Computed values

Task: estimate the PET-OMAD-S (machine-learned potential) result for Ag2ZnGeSe4 [I-42m].
Answer: E<sub>form</sub> -0.26 eV atom⁻¹

Q: What does RPA@r²SCAN give for BaCaLaNbO<sub>6</sub> [Cm]?
A: The E<sub>form</sub> is -3.20 eV atom⁻¹.

Q: What does DFT-PBEsol give for Ta<sub>3</sub>TiCN<sub>3</sub> [P4mm]?
A: The C<sub>33</sub> is 723.9 GPa, the C<sub>44</sub> is 117.8 GPa, the VRH Poisson's ratio is 0.271, the longitudinal sound velocity v<sub>l</sub> (polycrystalline) is 6.681 km s⁻¹, the polycrystalline shear wave velocity is 3.742 km s⁻¹ and the Debye temperature from elastic constants is 569.2 K.

Q: What does SevenNet-0 (machine-learned potential) give for barium pernitride (BaN<sub>2</sub>) [C2/c]?
A: The E<sub>form</sub> is -0.61 eV atom⁻¹.
When it is measured, the formation enthalpy is -172 kJ/mol.